The recoil ejection of HfF from the surface of initially bare monoclinic HfO2(-111), then modified (O replaced by 2 F: 5.3 per nm²) (kick along the outward normal to the group HfF as a whole, which has 3 Hf-O and 4 Hf-F bonds to the surface and whose Hf lies 1.86 Å below the highest atom, 1.31 nm² cell at 0 K, one trajectory after a recoil of 20.54 eV) was studied in r2SCAN molecular dynamics (remark: may be off, as the trajectory didn't conserve energy well), where its perpendicular kinetic energy E⊥ of HfF at 113.55 fs equals 3.54 eV, its perpendicular kinetic energy E⊥ of HfF at 142.77 fs equals 2.99 eV, its perpendicular kinetic energy E⊥ of HfF at 171.8 fs equals 3.55 eV, its perpendicular kinetic energy E⊥ of HfF at 198.38 fs equals 2.30 eV and its perpendicular kinetic energy E⊥ of HfF at 234.59 fs equals 2.22 eV.